{"compound": "(11-20)-oriented CdAlSbS surface", "space_group": "R3m", "method": "r2SCAN+rVV10", "ionization energy [eV]": 5.28}
{"compound": "(010)-oriented Li5MoO5 surface", "space_group": "C2/m", "method": "DFT (r2SCAN)", "ionization energy [eV]": 2.97}
{"compound": "(20-1)-oriented lanthanum dititanate surface", "space_group": "C2/m", "method": "DFT (r2SCAN)", "ionization energy [eV]": 6.23}
{"compound": "(C2SF7)(AsF6)", "space_group": "P2_1/c", "system": "(100) surface plane", "method": "r2SCAN+rVV10", "ionization energy [eV]": 9.50}
{"compound": "(100)-oriented tetragonal samarium vanadate surface", "space_group": "I4_1/amd", "method": "DFT (r2SCAN)", "remark": "4f levels left out", "ionization energy [eV]": 7.47}
{"compound": "(100)-oriented olivine magnesium manganese silicate surface", "method": "r2SCAN+U", "ionization energy [eV]": 4.64}
{"compound": "(0001)-oriented CaBi2Se4 surface", "space_group": "R-3m", "method": "DFT (r2SCAN)", "ionization energy [eV]": 6.31}
{"compound": "(0001)-oriented NaNi2IO6 surface", "space_group": "R-3", "method": "r2SCAN+U", "ionization energy [eV]": 4.83}
{"compound": "Li4Ca3Si2N6", "space_group": "C2/m", "system": "(010) surface", "method": "DFT (r2SCAN)", "ionization energy [eV]": 2.94}
{"compound": "(0001)-oriented TiGeO3 surface", "space_group": "R-3", "method": "r2SCAN+rVV10", "ionization energy [eV]": 5.63}
{"compound": "(11-1)-oriented Sr5Si2N6 surface", "space_group": "C2/c", "method": "DFT (r2SCAN)", "ionization energy [eV]": 2.06}
{"compound": "BiScO3", "space_group": "C2/c", "system": "(111) surface", "method": "DFT (r2SCAN)", "ionization energy [eV]": 5.52}